{"compound": "ThTi2O6", "space_group": "C2/m", "system": "+2% uniaxial strain parallel to [001]", "method": "DFT-r2SCAN", "hole mass (harmonic mean over directions) [m_e]": 1.385, "energy relative to the unstrained cell [meV/atom]": 3.628, "uniaxial stress, positive in tension [GPa]": 4.433}
{"compound": "GaB3N2As2", "space_group": "Pmm2", "method": "DFT (LDA)", "remark": "doubtful: the gap is so narrow that the bands may be inverted", "hole mass (harmonic mean over directions) [m_e]": 0.336}
{"compound": "K2ZrO3", "space_group": "Pnma", "method": "DFT (LDA)", "hole mass (harmonic mean over directions) [m_e]": 2.421}
{"compound": "SnGeSi4N8", "space_group": "Pm", "system": "+2.4% [100] uniaxial strain, lateral dimensions fixed", "method": "DFT-PBE", "remark": "doubtful", "hole mass (harmonic mean over directions) [m_e]": 1.493, "energy relative to the unstrained cell [meV/atom]": 5.373}
{"compound": "W3MoS6Se2", "space_group": "P3m1", "system": "+3% uniaxial strain along [11-20]", "method": "GFN1-xTB (tight binding)", "hole mass (harmonic mean over directions) [m_e]": 0.678, "energy relative to the unstrained cell [meV/atom]": 8.026, "uniaxial stress, positive in tension [GPa]": 4.718}
{"compound": "Sc2In3AlN6", "space_group": "Pm", "system": "+2% [100] uniaxial strain, lateral dimensions fixed", "method": "DFT-PBEsol", "remark": "doubtful", "hole mass (harmonic mean over directions) [m_e]": 0.768}
{"compound": "ScInGa2O6", "space_group": "P-3m1", "method": "DFT-PBEsol", "hole mass (harmonic mean over directions) [m_e]": 2.215}
{"compound": "CsAuO", "space_group": "Cmcm", "method": "RPBE+D3", "remark": "doubtful", "hole mass (harmonic mean over directions) [m_e]": 2.159}
{"compound": "YGa2AlN4", "space_group": "Cm", "method": "DFT (LDA)", "remark": "doubtful", "hole mass (harmonic mean over directions) [m_e]": 2.035}
{"compound": "AgCuCl2", "space_group": "P3m1", "method": "DFT-PBEsol", "remark": "doubtful: the gap is so narrow that the bands may be inverted", "hole mass (harmonic mean over directions) [m_e]": 0.653}
{"compound": "PbAl2TiO6", "space_group": "I-42m", "system": "under 5 GPa", "method": "DFT-PBE", "remark": "doubtful", "hole mass (harmonic mean over directions) [m_e]": 0.814}
{"compound": "W2Se3Te", "system": "two-dimensional structure, +1.6% equibiaxial in-plane strain", "method": "DFT (LDA)", "hole mass (harmonic mean over directions) [m_e]": 0.382}